First-principles data

crystal, system, functional, remark, E_act (adsorbed reactants → TS) [eV], ΔE‡ relative to separated reactants [eV], "activation barrier for the reverse reaction, starting from the adsorbed products [eV]", "overall barrier height including desorption, max(Ej − Ei) over all states i and later states j [eV]"
amorphous SiO2 with 4.1 OH per nm², "reaction O-H* + SiMe2Cl2 → O-SiMe2Cl* + HCl (first ligand exchange), 1.45 nm² cell", HSE06-D3(BJ)//r2SCAN+rVV10, r2SCAN+rVV10 missed its lab check on barriers; one patch of a glass that a learned potential made, 1.46, 0.52, 1.22, 1.46